Simulation summary

When Y2HfO5 (space group C2/c) is calculated with r²SCAN, the net magnetic moment is 0.00 μB/atom. When Li2Ba2AgAsTe2 (space group P63mc, no. 186) is calculated with a fit to the RPA's screening (on r2SCAN's bands), the inverse range of the screening is 1.15 Å⁻¹. When Sc2Ga4O9 (space group C2/m, no. 12) is calculated with r²SCAN, the shear modulus is 70 GPa and the Young's modulus is 185 GPa. When KCa7GaSn6Te7O42 (space group P3, no. 143) is calculated with r2SCAN+rVV10, the density is 5.11 g/cm³, the energy above competing phases is 45 meV/atom and the cohesive energy is 4.75 eV/atom.